First-principles data

## m-zirconium dioxide, La_Zr–Ti_Zr, in its lowest form at each charge
r2SCAN results
remark: not checked against measurements
relaxation volume ΔV_rel of the -2 charge state, Fermi energy at the valence band edge: 13.5 Å^3
trace of the relaxation volume tensor for q = -2, E_F at the CBM: 13.3 Å^3

## germanium, Mo_Ge, in its lowest form at each charge
r2SCAN results
relaxation volume in charge state 0: 5.0 Å^3
strain derivative of the formation energy in charge state 0 under tensile biaxial strain in the (001) plane: -29 meV/%
∂E_form/∂ε for [110] uniaxial loading with free lateral relaxation, tensile strain positive, charge 0: -14 meV/%

## sinoite (disilicon dinitride oxide), V_Si, in its lowest form at each charge
r2SCAN results
remark: a doubtful state; not checked against measurements
relaxation volume ΔV_rel of the +1 charge state, Fermi energy at the valence band edge: -11.9 Å^3
trace of the relaxation volume tensor for q = +1, E_F at the CBM: -1.3 Å^3

## A-lanthana, Zr_La–H_i, in its lowest form at each charge
DD-r²SCAN results
remark: not checked against measurements
relaxation volume in charge state 0: 1.2 Å^3
strain derivative of the formation energy in charge state 0 under tensile biaxial strain in the (001) plane: 101 meV/%
strain derivative of the defect formation energy for uniaxial stress along [100] (tensile strain positive), charge state 0, minimum over defect orientations: -3 meV/%
strain sensitivity of the defect formation energy under [100] uniaxial tensile stress, signed maximum over orientations (q = 0): 31 meV/%

## MgO (Fm-3m), Ti on Mg's site next to a vacancy of Mg, in its lowest form at each charge
DD-r²SCAN results
remark: not checked against measurements
relaxation volume ΔV_rel of the -1 charge state, Fermi energy at the valence band edge: 3.4 Å^3
trace of the relaxation volume tensor for q = -1, E_F at the CBM: -7.0 Å^3

## beta-Si3N4 (P63/m), B on Si's site next to Ge on Si's site, in its lowest form at each charge
HSE06 results
remark: not checked against measurements
relaxation volume in charge state 0: -2.7 Å^3

## aluminum nitride, Sc_Al–N_i, in its lowest form at each charge
HSE06 results
remark: not checked against measurements
relaxation volume ΔV_rel of the +1 charge state, Fermi energy at the valence band edge: 17.6 Å^3
trace of the relaxation volume tensor for q = +1, E_F at the CBM: 24.6 Å^3
strain derivative of the defect formation energy, dE_f/dε, for biaxial tension in the (001) plane, q = +1, E_F at the VBM: -389 meV/%
lowest slope of formation energy vs. tensile strain among defect orientations, uniaxial stress along [100], charge +1, Fermi level at the valence band maximum: -172 meV/%
formation energy change per unit tensile strain under [100] uniaxial stress, highest value over orientations, q = +1, E_F at the valence band maximum: -69 meV/%

## beta-gallium(III) oxide (C2/m), Zr_Ga–H_i, in its lowest form at each charge
r2SCAN results
remark: not checked against measurements
relaxation volume in charge state 0: 12.5 Å^3
strain derivative of the formation energy in charge state 0 under tensile biaxial strain in the (001) plane: -240 meV/%
∂E_form/∂ε for [100] uniaxial loading with free lateral relaxation, tensile strain positive, charge 0: -69 meV/%

## rhombohedral perovskite LAO, F_O–Mg_Al, in its lowest form at each charge
HSE06 results
remark: rough, as the host's stress is far from linear; not checked against measurements
relaxation volume in charge state 0: 7.1 Å^3
strain derivative of the formation energy in charge state 0 under tensile biaxial strain in the (001) plane: -150 meV/%
strain derivative of the defect formation energy for uniaxial stress along [100] (tensile strain positive), charge state 0, minimum over defect orientations: -39 meV/%
strain sensitivity of the defect formation energy under [100] uniaxial tensile stress, signed maximum over orientations (q = 0): -28 meV/%

## zinc telluride, Al_Zn–H_i, in its lowest form at each charge
HSE06 results
remark: the pair may not be bound; not checked against measurements
relaxation volume ΔV_rel of the +2 charge state, Fermi energy at the valence band edge: 27.7 Å^3
trace of the relaxation volume tensor for q = +2, E_F at the CBM: 62.8 Å^3
lowest (most negative or least positive) strain derivative of the formation energy among defect orientations, (001) biaxial tension, charge state +2, Fermi level at the valence band maximum: -86 meV/%
(dE_f/dε_∥)_max over orientations, (001) biaxial strain, tension positive, q = +2, E_F = E_VBM: -72 meV/%
lowest slope of formation energy vs. tensile strain among defect orientations, uniaxial stress along [110], charge +2, Fermi level at the valence band maximum: -53 meV/%
formation energy change per unit tensile strain under [110] uniaxial stress, highest value over orientations, q = +2, E_F at the valence band maximum: -31 meV/%

## wurtzite GaN (P63mc), Mg on Ga's site next to interstitial Be, in its lowest form at each charge
HSE06 results
remark: not checked against measurements
relaxation volume ΔV_rel of the +1 charge state, Fermi energy at the valence band edge: 7.5 Å^3
trace of the relaxation volume tensor for q = +1, E_F at the CBM: 13.6 Å^3
strain derivative of the defect formation energy, dE_f/dε, for biaxial tension in the (001) plane, q = +1, E_F at the VBM: -103 meV/%
lowest slope of formation energy vs. tensile strain among defect orientations, uniaxial stress along [100], charge +1, Fermi level at the valence band maximum: -44 meV/%
formation energy change per unit tensile strain under [100] uniaxial stress, highest value over orientations, q = +1, E_F at the valence band maximum: -17 meV/%

## α-quartz silica (P3_221), Ga_Si–Ga_Si, in its lowest form at each charge
DD-r²SCAN results
remark: not checked against measurements
relaxation volume ΔV_rel of the -1 charge state, Fermi energy at the valence band edge: 19.4 Å^3
trace of the relaxation volume tensor for q = -1, E_F at the CBM: -1.3 Å^3

## α-aluminum oxide (R-3c), Zn_Al–Zr_Al, in its lowest form at each charge
r2SCAN results
remark: not checked against measurements
relaxation volume in charge state 0: 16.0 Å^3
strain derivative of the formation energy in charge state 0 under tensile biaxial strain in the (001) plane: -458 meV/%
∂E_form/∂ε for [100] uniaxial loading with free lateral relaxation, tensile strain positive, charge 0: -162 meV/%

## monoclinic hafnia, La_Hf–Cu_i, in its lowest form at each charge
DD-r²SCAN results
remark: not checked against measurements
relaxation volume ΔV_rel of the +1 charge state, Fermi energy at the valence band edge: 20.7 Å^3
trace of the relaxation volume tensor for q = +1, E_F at the CBM: 22.0 Å^3

## gallium phosphide, Mg_Ga–Te_P, in its lowest form at each charge
DD-r²SCAN results
remark: not checked against measurements
relaxation volume in charge state 0: 21.3 Å^3
strain derivative of the formation energy in charge state 0 under tensile biaxial strain in the (001) plane: -138 meV/%
strain derivative of the defect formation energy for uniaxial stress along [110] (tensile strain positive), charge state 0, minimum over defect orientations: -78 meV/%
strain sensitivity of the defect formation energy under [110] uniaxial tensile stress, signed maximum over orientations (q = 0): -58 meV/%

## rutile tin dioxide, Mo_Sn, in its lowest form at each charge
HSE06 results
remark: not checked against measurements
relaxation volume ΔV_rel of the +1 charge state, Fermi energy at the valence band edge: -4.5 Å^3
trace of the relaxation volume tensor for q = +1, E_F at the CBM: 4.3 Å^3

## β-silicon carbide, Ag_Si, in its lowest form at each charge
DD-r²SCAN results
remark: not checked against measurements
relaxation volume in charge state 0: 8.7 Å^3
strain derivative of the formation energy in charge state 0 under tensile biaxial strain in the (001) plane: -172 meV/%
∂E_form/∂ε for [110] uniaxial loading with free lateral relaxation, tensile strain positive, charge 0: -91 meV/%

## cubic scandia, Mg_Sc–N_O, in its lowest form at each charge
r2SCAN results
remark: not checked against measurements
relaxation volume ΔV_rel of the +2 charge state, Fermi energy at the valence band edge: 5.1 Å^3
trace of the relaxation volume tensor for q = +2, E_F at the CBM: 7.8 Å^3

## HfZrO4 (Pc), F on O's site next to Ta on Hf's site, an ordered alloy, in its lowest form at each charge
DD-r²SCAN results
remark: the pair may not be bound; not checked against measurements
relaxation volume ΔV_rel of the +1 charge state, Fermi energy at the valence band edge: -1.0 Å^3
trace of the relaxation volume tensor for q = +1, E_F at the CBM: 1.2 Å^3

## anatase titanium dioxide, Al_Ti–Y_Ti, in its lowest form at each charge
DD-r²SCAN results
remark: not checked against measurements
relaxation volume ΔV_rel of the -2 charge state, Fermi energy at the valence band edge: 12.3 Å^3
trace of the relaxation volume tensor for q = -2, E_F at the CBM: 12.8 Å^3
strain derivative of the defect formation energy, dE_f/dε, for biaxial tension in the (001) plane, q = -2, E_F at the VBM: -209 meV/%
lowest slope of formation energy vs. tensile strain among defect orientations, uniaxial stress along [100], charge -2, Fermi level at the valence band maximum: -88 meV/%
formation energy change per unit tensile strain under [100] uniaxial stress, highest value over orientations, q = -2, E_F at the valence band maximum: -79 meV/%

## fluorite calcium fluoride, Y_Ca–V_Ca, in its lowest form at each charge
HSE06 results
remark: not checked against measurements
relaxation volume ΔV_rel of the -1 charge state, Fermi energy at the valence band edge: 11.0 Å^3
trace of the relaxation volume tensor for q = -1, E_F at the CBM: -1.2 Å^3
lowest (most negative or least positive) strain derivative of the formation energy among defect orientations, (001) biaxial tension, charge state -1, Fermi level at the valence band maximum: -90 meV/%
(dE_f/dε_∥)_max over orientations, (001) biaxial strain, tension positive, q = -1, E_F = E_VBM: -82 meV/%
lowest slope of formation energy vs. tensile strain among defect orientations, uniaxial stress along [110], charge -1, Fermi level at the valence band maximum: -28 meV/%
formation energy change per unit tensile strain under [110] uniaxial stress, highest value over orientations, q = -1, E_F at the valence band maximum: -19 meV/%

## zinc oxide, Ag_Zn–S_O, in its lowest form at each charge
HSE06 results
remark: not checked against measurements
relaxation volume ΔV_rel of the -1 charge state, Fermi energy at the valence band edge: 17.4 Å^3
trace of the relaxation volume tensor for q = -1, E_F at the CBM: 14.8 Å^3
strain derivative of the defect formation energy, dE_f/dε, for biaxial tension in the (001) plane, q = -1, E_F at the VBM: -153 meV/%
lowest slope of formation energy vs. tensile strain among defect orientations, uniaxial stress along [100], charge -1, Fermi level at the valence band maximum: -52 meV/%
formation energy change per unit tensile strain under [100] uniaxial stress, highest value over orientations, q = -1, E_F at the valence band maximum: -39 meV/%

## zinc-blende AlAs (F-43m), vacancy of Al next to interstitial H, in its lowest form at each charge
DD-r²SCAN results
remark: not checked against measurements
relaxation volume ΔV_rel of the -2 charge state, Fermi energy at the valence band edge: -4.0 Å^3
trace of the relaxation volume tensor for q = -2, E_F at the CBM: 1.9 Å^3
strain derivative of the defect formation energy, dE_f/dε, for biaxial tension in the (001) plane, q = -2, E_F at the VBM: 20 meV/%
lowest slope of formation energy vs. tensile strain among defect orientations, uniaxial stress along [110], charge -2, Fermi level at the valence band maximum: 2 meV/%
formation energy change per unit tensile strain under [110] uniaxial stress, highest value over orientations, q = -2, E_F at the valence band maximum: 18 meV/%

## tantalum carbide (Fm-3m), diffusion of interstitial argon, at rest Ar takes a site of C and pushes that atom out, at the highest saddle for diffusion in three dimensions, Ar next to 4 C and 4 Ta
r2SCAN results
remark: rough, from a coarse k-mesh
defect relaxation volume: 24.6 Å^3

## zinc-blende InP (F-43m), Se on P's site next to interstitial H, in its lowest form at each charge
DD-r²SCAN results
relaxation volume in charge state 0: 10.3 Å^3
strain derivative of the formation energy in charge state 0 under tensile biaxial strain in the (001) plane: -42 meV/%
strain derivative of the defect formation energy for uniaxial stress along [110] (tensile strain positive), charge state 0, minimum over defect orientations: -21 meV/%
strain sensitivity of the defect formation energy under [110] uniaxial tensile stress, signed maximum over orientations (q = 0): -20 meV/%

## cadmium telluride, F_i, in the lowest form on its migration path
HSE06 results
remark: not checked against measurements
relaxation volume ΔV_rel of the -1 charge state, Fermi energy at the valence band edge: -1.4 Å^3
trace of the relaxation volume tensor for q = -1, E_F at the CBM: -15.2 Å^3

## tetragonal germania, Al_Ge–Si_Ge, in its lowest form at each charge
HSE06 results
remark: not checked against measurements
relaxation volume ΔV_rel of the -1 charge state, Fermi energy at the valence band edge: -4.8 Å^3
trace of the relaxation volume tensor for q = -1, E_F at the CBM: -13.2 Å^3
strain derivative of the defect formation energy, dE_f/dε, for biaxial tension in the (001) plane, q = -1, E_F at the VBM: 68 meV/%
slope of defect formation energy vs. tensile strain, uniaxial stress along [100], charge -1, Fermi level at the valence band edge: 19 meV/%

## Ta2N (P-31m), interstitial B, another low site, B next to 6 Ta and 1 N, host N displaced off the lattice sites, 2.09 Å from the nearest ideal Ta site
r2SCAN results
remark: rough, from a coarse k-mesh
defect relaxation volume: 5.8 Å^3

## aluminum (Fm-3m), P_i, most stable site, P next to 6 Al, host Al displaced off the lattice sites
r2SCAN results
remark: rough, from a coarse k-mesh
defect relaxation volume: 24.4 Å^3

## silicon, Al_Si–V_Si, in its lowest form at each charge
HSEsol results
remark: the spin is unsure
relaxation volume ΔV_rel of the -1 charge state, Fermi energy at the valence band edge: -21.7 Å^3
trace of the relaxation volume tensor for q = -1, E_F at the CBM: -19.0 Å^3
strain derivative of the defect formation energy, dE_f/dε, for biaxial tension in the (001) plane, q = -1, E_F at the VBM: 169 meV/%
lowest slope of formation energy vs. tensile strain among defect orientations, uniaxial stress along [110], charge -1, Fermi level at the valence band maximum: 18 meV/%
formation energy change per unit tensile strain under [110] uniaxial stress, highest value over orientations, q = -1, E_F at the valence band maximum: 139 meV/%

## Ta (Im-3m), Cr on Ta's site next to a vacancy of Ta, in the lowest form on its migration path
PBEsol results
remark: this method missed its lab check
defect relaxation volume: -14.4 Å^3

## Ta5N6 (P6_3/mcm), O at a vacancy trap on the Ta sublattice, the lowest of the inequivalent Ta sites, O next to 2 Ta and 4 N
r2SCAN results
remark: the real crystal is probably full of vacancies, unlike this ideal one; rough, from a coarse k-mesh
defect relaxation volume: 6.8 Å^3